Calculated properties

| Compound | Case | Functional | Remark | E_sol(Ba) per Ba, rocksalt BaO absorbed, monoclinic HfO2 expelled [eV per Ba] | Doping-induced change in the vacuum level difference (dopant-side surface minus opposite surface) [eV] |
|---|---|---|---|---|---|
| a free-standing (-111) film of 6 cation layers cut from monoclinic (P21/c) Hf0.5Zr0.5O2 | Hf and Zr in alternate planes, bare, doped with 1 Ba for Hf and 1 O vacancy per 44 Å² cell, dopants in the outermost cation layer | LDA on r2SCAN+rVV10 geometries | not checked against measurements | -1.224 | -1.79 |